First-principles data

Formula & Space group & Method & Remark & E_form [eV/atom] \\
\hline
tetragonal Ti5Pt4Al & #123 & HSE06 hybrid DFT & - & -0.8 \\
orthorhombic MnVRh10 & #44 & OFR2 & not the ground state; doubtful: it includes the strain energy of another functional's geometry & -0.1 \\
trigonal BaScCoO6 & #149 & DFT-LDA & doubtful: it includes the strain energy of another functional's geometry & -2.0 \\
tetragonal Rb2BaPtO4 & #119 & MACE-MPA-0 (machine-learned potential) & - & -1.5 \\